Calculated properties

GW (G0W0@r2SCAN) predicts that a neutral hydrogen self-interstitial (Hᵢ) in LiYB₄H₁₆ [P4̄2m, tetragonal] (44-atom cell) has a calculated largest gap near EF of 5.028 eV and a calculated energy separation between the highest filled and lowest empty states of 5.028 eV.

DFT (PBEsol) gives Pb substituting for In (next to 2 As and 2 P) in InGa3P2As2 [Pmm2] (1 in 4) a calculated largest gap near EF of 0.298 eV and a calculated energy separation between the highest filled and lowest empty states of 0.000 eV.